1. La3Ru8P8 [No. 123]: r2SCAN CIE L* 73, redness (a*) -3, CIELAB b* 0.00, colour coordinate C* (CIELAB) 3
2. Cs2Al2O(PO4)2 [P-1]: r2SCAN linear pressure coefficient of E_g 144 meV/GPa, calculated V(dE_g/dV) -4.29 eV, calculated derivative of the smallest direct gap with respect to ln V -4.24 eV, modulus of hydrostatic compression 29.8 GPa
3. Li3PaPu2Se6 [No. 12]: r2SCAN electron occupation of the 4p subshell per selenium atom 4.6, E_F-referenced center of mass of the occupied Se 4p partial DOS -3.68 eV
4. Ba3SrCa2Mo2O12 [P-4m2]: r2SCAN density-of-states mass of conduction electrons 2.0 m_0, electron effective density of states (Nc) at 300 K 7.1e+19 cm⁻³, ΔE to next CB 0.02 eV, m_h 2.5 m_0, m*_DOS,h 7.6 m_0, effective density of states in the valence band at 300 K 5.3e+20 cm⁻³
5. Bi2NiO6 [No. 58]: r²SCAN+U shifted to the HSE06 gap calculated absorption onset relative to the band gap 0.25 eV, direct absorption onset at α = 10 μm⁻¹ 0.95 eV, direct absorption coefficient at 589 nm 12 per μm, maximum theoretical PV efficiency for a 0.5-micrometer-thick absorber (direct absorption only) 17.5 %
6. BaMo2O2(P2O7)2 [P21/c]: r²SCAN+U C46 10.9 GPa
7. Ta4BC2 [No. 63]: r2SCAN boron electric field gradient (V_zz) 0.89 ×10²¹ V/m², asymmetry parameter η of the B EFG tensor 0.60, B quadrupolar coupling constant C_Q (absolute value) 0.875 MHz, frequency of the uppermost B NQR line 0.463 MHz, carbon electric field gradient (V_zz) -0.82 ×10²¹ V/m², asymmetry parameter η of the C EFG tensor 0.16
8. Cs3LaPu2S6 [No. 12]: r²SCAN+rVV10 hole effective mass at 2 degrees from the crystallographic a direction 6.5 m_0, hole mass along the b-axis 18 m_0
9. BaCe2ZnS5 [No. 140]: HSE06 calculated direct gap E_g^dir 2.21 eV
10. Li3U2PuS6 [No. 12]: r2SCAN average volume per atom 21.4 Å^3/atom
11. K3NdHo2Te6 [No. 12]: r²SCAN+rVV10 shifted to the HSE06 gap (remark: 4f levels left out) calculated absorption onset relative to the band gap 0.91 eV, direct absorption onset at α = 10 μm⁻¹ 2.91 eV, direct absorption coefficient at 589 nm 0.00 per μm, maximum theoretical PV efficiency for a 0.5-micrometer-thick absorber (direct absorption only) 4.5 %
12. Rb2SiSeS2 [No. 12]: r²SCAN+rVV10 energy separation between the two highest valence bands 0.07 eV
13. CdC2O4·3H2O [No. 2]: r²SCAN+rVV10 electron occupation of the 2p subshell per oxygen atom 4.9, mean energy of the filled oxygen 2p states measured from the valence band edge -3.41 eV
14. BaAgB3S6 [Cc]: r2SCAN silver electric field gradient (V_zz) 5.03 ×10²¹ V/m², asymmetry parameter η of the Ag EFG tensor 0.75, barium electric field gradient (V_zz) -3.97 ×10²¹ V/m², asymmetry parameter η of the Ba EFG tensor 0.91, Ba quadrupolar coupling constant C_Q (absolute value) 22.7 MHz, frequency of the uppermost Ba NQR line 12.8 MHz
15. Mg2AgAu2 [P4/mbm]: r2SCAN reflectivity (450 nm) 81 %, reflectivity (550 nm) 84 %, reflectivity (633 nm) 84 %, reflectivity (650 nm) 84 %
16. C4H10HgS2 [No. 15]: r²SCAN+rVV10 energy separation between the two highest valence bands 0.00 eV